First-principles data

Within DFT-LDA, a BaTiO3–BaZrO3 perovskite superlattice with (111) orientation (2 and 2 cation planes in turn, stress-free) (remark: not checked against measurements) is found to have an energy of formation from the perovskites, 0.5 BaTiO3 + 0.5 BaZrO3 of 30.2 meV per formula unit.